compound	case	functional	energy of substitution [eV]
half-Heusler PtLuSb	arsenic replacing antimony, 1 in every 8 substituted	PBEsol	0.37